First-principles data

Task: estimate the DFT (r2SCAN) result for HfTiCr4 [Pmma].
Answer: density of electronic states g(E) within roughly 0.4 eV on either side of the Fermi level 0.625 states/eV per atom

Q: What does HSE12 give for MnAu$_{5}$Al [P4/mmm]?
A: The density of electronic states g(E) within roughly 0.4 eV on either side of the Fermi level is 0.240 states/eV per atom and the maximum site-projected spin moment is 4.698 μB.

Q: What does HSE12s give for ZnAl$_{2}$B$_{6}$ [P6/mmm] (P6/mmm chemical order, 42% hetero-pairs)?
A: The density of electronic states g(E) within roughly 0.4 eV on either side of the Fermi level is 0.089 states/eV per atom.

Task: estimate the r2SCAN-L result for Nb$_{4}$MnRu [Pmma].
Answer: density of electronic states g(E) within roughly 0.4 eV on either side of the Fermi level 0.737 states/eV per atom

Q: What does DFT (r2SCAN) give for Ba3FeSn2O9 [P-3m1] (at 5 GPa)?
A: The density of electronic states g(E) within roughly 0.4 eV on either side of the Fermi level is 0.099 states/eV per atom, the spin polarisation in the vicinity of the Fermi level is 95.65 % and the maximum site-projected spin moment is 3.481 μB.

Task: estimate the DFT (r2SCAN) result for MoRu$_{4}$Al$_{3}$ [Cmmm].
Answer: density of electronic states g(E) within roughly 0.4 eV on either side of the Fermi level 0.331 states/eV per atom

Q: What does r2SCAN+D3(BJ) give for AgTe$_{2}$O$_{5}$ [C2/c] (-1.6% isotropic strain within the (001) plane)?
A: The density of electronic states g(E) within roughly 0.4 eV on either side of the Fermi level is 0.238 states/eV per atom, the E$_{strain}$ is 2.821 meV per atom and the direction-averaged in-plane stress σ$_{ip}$ (positive for tension) is -1.792 GPa.

Task: estimate the DFT (LDA) result for W$_{3}$TiS$_{7}$Te [P3m1].
Answer: density of electronic states g(E) within roughly 0.4 eV on either side of the Fermi level 0.161 states/eV per atom

Task: estimate the GAM result for Sr2Bi2S7 [Imma] (remark: doubtful).
Answer: density of electronic states g(E) within roughly 0.4 eV on either side of the Fermi level 0.286 states/eV per atom

Q: What does DFT (r2SCAN) give for In$_{2}$GaAs$_{3}$ [C2/m] (at 1 GPa)?
A: The density of electronic states g(E) within roughly 0.4 eV on either side of the Fermi level is 0.288 states/eV per atom.

Task: estimate the OFR2 result for Nb$_{15}$Al [Pm$\bar{3}$m].
Answer: density of electronic states g(E) within roughly 0.4 eV on either side of the Fermi level 1.182 states/eV per atom

Q: What does rVV10 give for HfTaSe$_{3}$Te [Pm]?
A: The density of electronic states g(E) within roughly 0.4 eV on either side of the Fermi level is 0.466 states/eV per atom.